Simulation summary

Compound, Space group, System, Functional, Remark, Substitution energy [eV]
Cu3SbTe4, "Pmn2_1, no. 31", "Mo-on-Sb substitution, 1 of 4 replaced", PBEsol, -, 1.09
TiRuIrSn, "I-4m2, no. 119", "Zn-on-Sn substitution, 1 of 8 replaced", AM05, doubtful: it includes the strain energy of another functional's geometry, 0.09
Sc6Si2C, "Fm-3m, no. 225", "Zr-on-Sc substitution, 1 of 24 replaced", PET-OMAD-S (machine-learned potential), -, 0.08
Ca2CuGa3Al4, "C222, no. 21", "In-on-Ga substitution (5-fold site), 1 of 9 replaced", LDA, doubtful: it includes the strain energy of another functional's geometry, 0.56
W2NiB2, "Immm, no. 71", "Al-on-B substitution, 1 of 14 replaced", PBEsol, -, 2.59
YPd4Au3, "Pmma, no. 51", "Fe-on-Pd substitution (site 1 of 2), 1 of 16 replaced", r2SCAN, -, 1.23
HfAsO4F, "C2/m, no. 12", "Se-on-O substitution (site 1 of 3), 1 of 16 replaced", TM, doubtful: it includes the strain energy of another functional's geometry, 3.15
Hf3Ti7Ga3Sb3, "P-62m, no. 189", "In-on-Sb substitution, 1 of 6 replaced", LDA, doubtful: it includes the strain energy of another functional's geometry, 1.31
Hg3Zn3SeTe5, "Pm, no. 6", "Au-on-Hg substitution (site 3 of 3), 1 of 6 replaced", SevenNet-0+D3(BJ) (machine-learned potential), -, 0.13
Ti4MnSe8, "R-3m, no. 166", "Sn-on-Ti substitution (site 2 of 2), 1 of 16 replaced", SevenNet-0 (machine-learned potential), -, 2.29
Ga4Al3N3P4, "Cm, no. 8", "S-on-N substitution (next to 4 Al), 1 of 9 replaced", PBEsol, -, -0.23
La5GaTe8, I-4, "Ca substituting for La (site 2 of 2), 1 in 10", MACE-MPA-0 (machine-learned potential), -, 0.66
HfZr4CN4, I4mm, "Pb substituting for Zr (site 3 of 4), 1 in 20", HSE06, -, 7.42
Ga6P5As, "P-4m2, no. 115", "Se-on-P substitution (site 3 of 3), 1 of 20 replaced", r2SCAN, -, 0.94
Ti2Nb4N3, Cm, "W substituting for Nb (site 3 of 3), 1 in 12", vdW-DF3-opt1, doubtful: it includes the strain energy of another functional's geometry, 0.81
SrAl2Se4, Cccm, "Ge substituting for Al, 1 in 16", r2SCAN, -, 2.81